Computed values

We ran r2SCAN on Na2O (I41/amd) and found that its theoretical density is 2.260 g/cm3, its mean distance to the closest neighbouring atom is 2.235 Å, its cell parameter a is 7.522 Å, its lattice parameter c is 3.219 Å and its average distance from the Na site to its 2 nearest neighbors is 2.235 Å. Experimentally, Na2O (Fm-3m) has a density of 2.36 g/cm³.

When VZnHgGa (Amm2, #38) is calculated with HISS (remark: doubtful: it includes the strain energy of another functional's geometry), the ΔE vs. Pmmm order is 15.29 meV per atom.